Simulation summary

crystal; space group; functional; formation energy [eV per atom]
CsHgBrICl; #11; DFT (PBEsol); -1.15
In2Ga2P2SbAs; P2; r2SCAN meta-GGA; -0.32